{"compound": "RbTaSCl4", "space_group": "C2", "method": "DFT (LDA)", "mean electron effective mass [m_e]": 1.06}
{"compound": "orthorhombic Sr5CaGeO8", "space_group": "Immm", "method": "DFT-r2SCAN", "mean electron effective mass [m_e]": 0.40}